Calculated properties

* SSeTi [P-6m2, hexagonal], ordering with P-6m2 symmetry, 50% of pairs unlike: GFN1-xTB (tight binding) (remark: doubtful: it relaxed to a cell whose proportions differ from the given one's by over 8%) D(E) averaged from about 0.4 eV below to about 0.4 eV above E_F 0.853 states/eV per atom, energy per atom referenced to the P-6m2-ordered phase with 0% unlike pairs -4.253 meV/atom
* Fe7Pt4Ni3 [Pm]: TPSS D(E) averaged from about 0.4 eV below to about 0.4 eV above E_F 0.690 states/eV per atom, spin polarisation near the Fermi level -36.89 %, largest single-site spin moment (m_max) 2.809 Bohr magnetons
* W [I4/mmm, tetragonal]: LDA D(E) averaged from about 0.4 eV below to about 0.4 eV above E_F 0.763 states/eV per atom
* GeSe [F-43m, cubic]: SCAN D(E) averaged from about 0.4 eV below to about 0.4 eV above E_F 0.204 states/eV per atom
* NbW3Te8 [P-6m2]: PBEsol (remark: doubtful) D(E) averaged from about 0.4 eV below to about 0.4 eV above E_F 0.279 states/eV per atom
* VZrN2Cl [F222]: vdW-DF-C09 (remark: doubtful) D(E) averaged from about 0.4 eV below to about 0.4 eV above E_F 0.474 states/eV per atom
* Mo3S8Ta [P-6m2, hexagonal]: r2SCAN D(E) averaged from about 0.4 eV below to about 0.4 eV above E_F 0.169 states/eV per atom
* Mo2N3W [P63/mmc, hexagonal]: r2SCAN D(E) averaged from about 0.4 eV below to about 0.4 eV above E_F 0.448 states/eV per atom
* HfNb2O9Pb3 [Cmmm, orthorhombic]: WC D(E) averaged from about 0.4 eV below to about 0.4 eV above E_F 0.304 states/eV per atom
* CrN3Sr3 [P63/m, hexagonal], P = 5 GPa: LDA D(E) averaged from about 0.4 eV below to about 0.4 eV above E_F 0.339 states/eV per atom
* AlGa3N3P [P3m1, trigonal], shear strain of +1.5% between the [11-20] and [1-100] directions: PBEsol D(E) averaged from about 0.4 eV below to about 0.4 eV above E_F 0.064 states/eV per atom, strain energy E_s 0.725 meV/atom, τ 1.170 GPa
* S2V [Pa-3, cubic], (001) biaxial strain, ε_∥ = +2%, ε_⊥ = 0: revPBE (remark: doubtful) D(E) averaged from about 0.4 eV below to about 0.4 eV above E_F 0.944 states/eV per atom, spin polarisation near the Fermi level 47.56 %
* CuNi2O4 [Fd-3m, cubic], ε_biax = +1.6% in the (001) plane: PBEsol (remark: doubtful) D(E) averaged from about 0.4 eV below to about 0.4 eV above E_F 0.557 states/eV per atom, spin polarisation near the Fermi level 34.36 %, average in-plane stress (tensile positive) 2.226 GPa
* Ni6AuCu2Sn3 [Immm], +2% biaxial strain in the (100) plane, other dimensions held: r2SCAN D(E) averaged from about 0.4 eV below to about 0.4 eV above E_F 0.537 states/eV per atom
* Re3S6Se2Sn [Pm, monoclinic]: LDA D(E) averaged from about 0.4 eV below to about 0.4 eV above E_F 0.322 states/eV per atom
* Ge3Ti5 [P63/mcm, hexagonal], -3% uniaxial strain parallel to [0001]: PBEsol D(E) averaged from about 0.4 eV below to about 0.4 eV above E_F 0.677 states/eV per atom, strain energy E_s 12.13 meV/atom, σ_uniaxial (tensile > 0) -8.609 GPa